Calculated properties

When a surface Si atom (bonded to 3 Co and 2 Si, and to N of the adsorbate; level with the adsorbate-free surface's top heavy atom) beside reacted SiH(NMe2)3 (split into C6H18N3Si (on Co and Si) and H (on Co)) on pristine CoSi2(111) terminated by a complete Si–Co–Si triple layer (adsorbate coverage of 0.91 per nm²) is calculated with PBEsol ΔSCF on r2SCAN+rVV10 geometries (remark: its lab check passed, but had no case like this; other products may be lower), the Si 2p3/2 core-level binding energy (CLBE, Fermi-level reference, aligned to one measured peak) is 99.70 eV and the E_B(Si 2p3/2) − E_B(substrate Si 2p3/2) is 0.13 eV.

We ran HSE06-D3(BJ)//r2SCAN+rVV10 on the etch step *OH + *OH → *O + H2O(g) (H2O forming from OH and a neighbouring OH; once the site has reacted with 2 HBr) on adsorbate-free m-ZrO2(-111) (A = 1.33 nm² per surface cell) (remark: not checked against measurements; a better way to the gas may need less; a higher saddle may lie on the way; the initial surface may have a lower form; the saddle covers only a later part of the step) and found that its overall barrier including desorption (largest rise from any state to a later one) is 2.64 eV.

When the dissociation of adsorbed CH3N into adsorbed CH2N and H on Ru(10-11) is calculated with rev-vdW-DF2 (remark: this method missed its lab check), the activation energy from the adsorbed reactant is 0.72 eV.

When the reaction CH3C(CH2)(CH3)N* → CH3C(CH3)N* + CH2* on Mo(111) is calculated with rev-vdW-DF2 (remark: this method missed its lab check), the activation energy from the adsorbed reactant is 0.73 eV.

When gaseous IrFCl3 (name: trichlorofluoroiridium) is calculated with B2GP-PLYP-D3(BJ)//ωB97X-D3(BJ) (remark: not checked against measurements; includes a large, rough spin-orbit shift), the ionization energy without geometry relaxation is 10.95 eV.

When Si-O bond breaking by HF2⁻ in the water-solvated Si(CH3)2(OH)-OH cluster model of a low-permittivity organosilicate (3 extra explicit H2O, [etchant] = 1 M, associative pathway) is calculated with LC-ωPBE-D3(BJ)/SMD//B3LYP-D4 (remark: this method missed its lab check), the reactant-complex free energy at 25 °C, referenced to the free reactants is 21.1 kJ/mol, the free energy of TS1 (Si–F formation with H transfer) relative to the isolated reactants at 25 °C is 69.1 kJ/mol, the Gibbs free energy of the intermediate (adduct) relative to the separated reactants at 25 °C is 55.1 kJ/mol, the free energy of the second transition state (Si–O bond breaking) relative to the isolated reactants at 25 °C is 57.6 kJ/mol and the ΔG(separated reactants → product complex) at 25 °C is 15.4 kJ/mol.

We ran B2GP-PLYP-D3(BJ)//ωB97X-D3(BJ) on gaseous SnMe3Ph (name: trimethyl(phenyl)tin) (remark: not checked against measurements; the ion is at best metastable) and found that its adiabatic electron affinity (AEA) is -0.59 eV and its anion vertical detachment energy is 0.67 eV.

We ran ωB97X-D3(BJ) on gaseous InMe2(OtBu)⁻ (doublet, anion of: (tert-butoxo)dimethylindium) and found that its ZPE is 5.287 eV.

We ran TASK on In-site P near the Al2O3/InP(001) interface with indium-terminated InP (0.9 Å into the InP from interface 1, the upper cation-terminated (001) face of InP against Al2O3, at a site bonded to 3 O + 2 P) (remark: one site in one model; shallow levels aren't counted; a charge may be bound only by the small cell) and found that its energetically favoured charge state with E_F at the top of the InP valence band is 0.00 e and its lowest-energy charge state with the Fermi level at the InP CBM is -2 e.

We ran HSE06 (partly with r2SCAN force constants) + T-matrix and Boltzmann transport on Be substituting for Si (BeSi) in zinc-blende Ge0.5Si0.5 (modeled as ordered, q = -2 defects at 1E20/cm³, no phonon scattering by electrons or holes) (remark: the same calculation in r2SCAN missed its lab check on dopants that give free carriers; the change in the bonds probably reaches beyond the atoms calculated; the real, disordered material conducts heat much less well) and found that its average phonon-defect relaxation rate 1/τ at 0.5 THz, mass mismatch only is 0.00064 ns⁻¹, its average phonon-defect relaxation rate 1/τ at 1 THz, mass mismatch only is 0.011 ns⁻¹, its average phonon-defect relaxation rate 1/τ at 1.5 THz, mass mismatch only is 0.057 ns⁻¹, its average phonon-defect relaxation rate 1/τ at 2 THz, mass mismatch only is 0.21 ns⁻¹, its average phonon-defect relaxation rate 1/τ at 3 THz, mass mismatch only is 2.4 ns⁻¹ and its average phonon-defect relaxation rate 1/τ at 4 THz, mass mismatch only is 4.2 ns⁻¹.

When (dimethylamino)trimethylsilane adsorbed on amorphous Si3N4 with 4.3 × 10¹⁴ F/cm² and 4.3 × 10¹⁴ NH/cm² (slab cell with a surface area of 1.16 nm²) is calculated with transition-state theory on HSE06-D3(BJ)//r2SCAN+rVV10 (remark: not checked against measurements; one patch of a glass that a learned potential made; the slab has a lower form), the Arrhenius activation energy of molecular desorption at 250 °C is 0.74 eV, the log10 k_des (k_des in s⁻¹) for desorption of the intact molecule at 150 °C is 9.3, the log10 k_des (k_des in s⁻¹) for desorption of the intact molecule at 250 °C is 10.9, the log10 k_des (k_des in s⁻¹) for desorption of the intact molecule at 350 °C is 12.1 and the log10 k_des (k_des in s⁻¹) for desorption of the intact molecule at 450 °C is 12.9.

We ran ωB97M(2)//PBE0-D3(BJ) on gaseous IrI4 and found that its energy of the quartet relative to the doublet is 49.1 kJ/mol.

When the gas-phase dissociation Si2H5(NiPr2) → SiH3SiH2NCH(CH3)2 + iPr (parent molecule: (diisopropylamino)disilane) is calculated with CCSD(T)//ωB97X-D3(BJ) (remark: not checked against measurements), the bond dissociation energy (BDE) at 0 K is 3.49 eV.

We ran HSE06 ΔSCF on r2SCAN+rVV10 geometries on a surface O atom (bonded to 5 Mg, and to C of the adsorbate; 0.1 Å above the adsorbate-free surface's top heavy atom) beside intact adsorbed CO2 on clean MgO(100) slab (adsorbate coverage of 0.71 per nm²) and found that its binding energy E_b of the oxygen 1s level with respect to the vacuum level of the surface without adsorbates (calibrated to one measured line) is 536.27 eV and its E_B(O 1s) − E_B(substrate O 1s) is 2.57 eV.

We ran ωB97M-V//ωB97X-D3(BJ) on gaseous FNO (name: nitrosyl fluoride) and found that its ground-state 2S + 1 value is 1.

We ran r2SCAN-D4//ωB97X-D3(BJ) on gaseous CuH(hfac) (name: (hexafluoroacetylacetonato)hydridocopper) (remark: not checked against measurements) and found that its ionization energy without geometry relaxation is 9.90 eV and its adiabatic ionization potential with rearrangement of the cation is 7.85 eV.

We ran ωB97M-V//r2SCAN+rVV10 on the etch step *OH + *OH → *O + H2O(g) (H2O forming from OH and a neighbouring OH; once the site has reacted with 2 HCl) on bare α-Al2O3(0001) (1.37 nm² cell) (remark: not checked against measurements) and found that its E_des of the gaseous product is 1.36 eV.

We ran HSE06 on one F atom replacing one O atom in a-InGaZnO4 cooled at a rate of 270 K ps⁻¹ (mean over 3 sites with 1 In + 1 Ga + 1 Zn around the defect's anion, Fermi level at the conduction band minimum, against ½F2 and ½O2) (remark: a learned potential made the glass; not checked against measurements; some of its traps are shallow in r2SCAN, and may ionise in a larger cell) and found that its formation energy in charge state -1 is 0.98 eV.

We ran rev-vdW-DF2 on SiF3 adspecies on the Si termination of Mo5Si3(110) and found that its shortest adsorbate-to-substrate Si–Mo bond distance is 2.48 Å, its shortest adsorbate-to-substrate F–Mo bond distance is 2.43 Å and its maximum F-Si bond length within the adsorbate is 1.67 Å.

When gaseous BF3(C2H4) is calculated with PBE0-D3(BJ), the electric dipole moment is 0.76 D, the E_HOMO is -8.39 eV, the calculated energy difference between the LUMO and the HOMO is 8.02 eV, the ZPE is 170.0 kJ/mol, the standard entropy S° at 298 K is 374 J/(mol K) and the harmonic IR peak position of the most intense band is 1465 1/cm.

We ran r2SCAN on a W interstitial (W_i) in wurtzite GaN [P63mc] (μ_tot(q = +3) = 1 μB, μ_tot(q = +2) = 2 μB, q = +3 in a metastable atomic configuration) (remark: this method missed its lab check) and found that its ε(3+/2+) − E_v is 0.84 eV and its E_c − ε(3+/2+) is 1.53 eV.

When dimethylaluminium chloride adsorbed on adsorbate-free InAs(110) (molecular adsorbate, areal density 0.64 nm⁻²) is calculated with ωB97M-V//r2SCAN+rVV10 (remark: the same calculation in r2SCAN+rVV10 missed its lab check; counts from the monomer, though the vapour can be largely dimers), the adsorbate binding energy E_b (more negative = stronger binding) is -1.66 eV.

When an O vacancy with added N near the interface of amorphous Al2O3 on amorphous InGa3Zn2O8 (5.2 Å into the amorphous Al2O3 from interface 1) is calculated with HSE06 (remark: one site in one model; this method missed its lab check), the isotropic N-14 hyperfine coupling constant of the atom with the largest spin density, charge state +2 is 26.3 MHz.

When an ordered monolayer of the thiol C4H10S (R-SH → RS* + ½ H2, R = butyl) on bare Pt(111) (3.75 molecules per nm², 1 per cell) is calculated with rev-vdW-DF2, the n(gauche) for the tail bonds is 0 per cell, the average number of molecule–surface bonds is 3 per molecule and the average S–Pt bond length (molecule–surface) is 2.51 Å.

When Zr on In's site in InAl7N8 [Cm] (an ordered alloy) is calculated with r2SCAN with HSE06 band edges + a polaron self-interaction correction (remark: less sure for a partly filled d or f shell; the host's gap may be too narrow; this method missed its lab check), the ε(+/0) − E_v is 4.18 eV and the E_c − ε(+/0) is 0.35 eV.

We ran r2SCAN+rVV10 on one Pt atom on free-standing pristine graphene, at 2% biaxial tension (remark: this method missed its lab check) and found that its maximum binding energy over all sites, relative to the free atom (positive = bound) is 1.89 eV, its relative energy of the permeation transition state (reference: isolated atom) is 6.87 eV, its lowest-energy-site energy with respect to bulk platinum is 4.22 eV and its energy relative to bulk Pt at the transition state for passing through is 12.98 eV.

We ran DD-RSH-CAM on Te on Si's site in diamond cubic Si [Fd-3m] (remark: a less sure level) and found that its ε(2+/+) − E_v is 0.62 eV and its E_c − ε(2+/+) is 0.47 eV. When Si (Fd-3m) is measured, the defect level above the valence band is 0.73 eV (for Te, double donor, Te+/Te2+ (A-center), optical threshold, approximate, photo-ESR) and the defect level below the conduction band is 198.7 meV (for Te, neutral substitutional double donor, 1s(A1) ground state).

We ran rev-vdW-DF2 on the dissociation of adsorbed SiH3F into adsorbed SiH3 and F on W(110) (remark: it probably has a faster way to split) and found that its r(F···Si) of the scissile bond in the transition structure is 2.23 Å, its imaginary frequency of the transition state (magnitude, rigid slab) is 213 1/cm, its q_Bader(ads) at the TS is -0.97 e and its ZPE correction to E_a,fwd is -0.01 eV.

We ran transition-state theory on r2SCAN+rVV10 on the etch step (*O)2SiF2 + HF(g) + HF(g) → (*O)SiF3 + *OH + HF(g) (HF breaking the Si-O back bond, with a second HF as the proton's relay; once the site has reacted with 1 HF) on α-cristobalite SiO2(101) with 4.9 F per nm² (1.63 nm² cell) (remark: this method missed its lab check on barriers) and found that its log10 of the rate constant in s⁻¹ for reaction from the adsorbed state at 25 °C is -1.7, its log10 of the rate constant in s⁻¹ for reaction from the adsorbed state at 250 °C is 3.2 and its log10 of the rate constant in s⁻¹ for reaction from the adsorbed state at 600 °C is 5.8.

When HNMe2 adsorbed on fluorinated monoclinic HfO2(-111), with 18.3 F per nm² (molecular adsorbate, areal density 0.76 nm⁻²) is calculated with r2SCAN+rVV10 (remark: not checked against measurements; the surface is metastable, as it has a lower form; a bond of the surface opens), the adsorbate binding energy E_b (more negative = stronger binding) is -1.43 eV.

When an O atom (neighbours Zn at 2.01 Å (which has 4 O), In at 2.15 Å (5 O), In at 2.16 Å (6 O), Zn at 2.18 Å (5 O)) in non-crystalline In–Ga–Zn oxide with [In]:[Ga]:[Zn] = 1:1:4 (defect-free, melt-quenched sample 2, broadened by 1 eV, energy scale aligned to the experimental peak of ZnO) is calculated with LAK with a full core hole on r2SCAN geometries (remark: such values missed their lab check; a learned potential made the glass), the O K-edge absorption onset at a cross section of 0.25 Mb is 531.24 eV, the centre of gravity of the oxygen K-edge X-ray absorption spectrum over 528–548 eV is 538.31 eV, the location of the 1st of 4 maxima in the O K-edge absorption cross-section is 533.2 eV, the energy of the 2nd of 4 peaks in the O K-edge XANES is 537.8 eV, the O K-edge XANES peak position (peak 3 of 4) is 540.2 eV and the O K-edge XANES peak energy (peak 4 of 4) is 544.6 eV.

When a C atom (bonded to H and 2 C; C-C 1.35 to 1.46 Å; the lower in binding energy of 2 such) of gaseous 1-isopropylcyclopentadiene (iPrCpH) (isolated molecule) is calculated with r2SCAN on r2SCAN+rVV10 geometries, the ground-state partial charge on C from Bader analysis is 0.01 e and the final-state Bader charge of C, including the core-hole charge is -1.23 e.